Simulation summary

Formula & System & Theory & Remark & log10 of the equilibrium fractional coverage by the intact molecule at 250 °C, ignoring reactions \\
\hline
amorphous SiO₂ with 4.1 OH/nm² & dichlorobis(cyclopentadienyl)hafnium adsorbed on a full inhibitor layer of acetic acid (bound by AcOH + OH* → C2H3O2* + H2O; 3.4 per nm²), in-plane cell area 1.45 nm², pressure of the gas 10 Pa & transition-state theory on optB88-vdW//r²SCAN+rVV10 & not checked against measurements; one patch of a glass that a learned potential made; the slab has a lower form; with estimated vibrations & -3.4 \\